r²SCAN predicts that an unsupported Ø 0.62 nm nanowire with [0001] axial orientation, made of Pt2Al3 in P-3m1, no. 164 (Al6Pt4 per period, 10 atoms in total) has a N(EF) (with broadening, EF within the gap) of 0.0271 states/(eV atom).